DFT results

an extra Cu atom in hydrogenated amorphous silicon carbonitride (SiCN:H) with 21% H (Fermi level at mid-gap) was studied in r2SCAN (remark: not checked against measurements; the glass is a bond-switching model; charge or spin leaves the guest in some cells; the guest binds to a flaw of the glass in some cells), where its most stable charge state equals 0.00 e.

Within LDA, anatase TiO2 with 2 N for O and 1 O vacancy in 8 formula units (lowest arrangement found, stress-free, space group C2/m, the ideal anatase cell's axes a ≤ b) (remark: the same calculation in r2SCAN+rVV10 missed its lab check) is found to have a soft-mode frequency along a of 283 cm-1, a soft-mode frequency along b of 53 cm-1, a soft-mode frequency along c of 348 cm-1, a soft-mode share of the ionic permittivity along a of 0.42, a soft-mode share of the ionic permittivity along b of 0.19 and a soft-mode share of the ionic permittivity along c of 0.23.

Within ωB97M-V/SMD//B3LYP-D4, the aqueous cleavage of the B-O bond of [B(OH)F2-OSiH3]⁻ (a cluster model of borosilicate glass) by F⁻ (1 M etchant, +3 explicit H2O, dissociative route) (remark: this method missed its lab check; no saddle was found, so a constrained structure stands in for it; continuum solvation is poor at so high a charge) is found to have an electronic energy of the first transition state relative to the separated reactants (B-O breaks) of 61.7 kJ/mol and an electronic energy of the second transition state relative to the separated reactants (B-F forms) of 64.4 kJ/mol.

Within scalar-relativistic MP2, an isolated pair of neutral Sn and Re atoms (lowest electronic state found, head-on collision, by centre-of-mass energy) (remark: not checked against measurements; lacks spin-orbit coupling, which matters here) is found to have a distance of closest approach (at 1 eV) of 2.079 Å, a distance of closest approach (at 3 eV) of 1.971 Å, a distance of closest approach (at 10 eV) of 1.777 Å, a distance of closest approach (at 30 eV) of 1.539 Å and a distance of closest approach (at 100 eV) of 1.250 Å.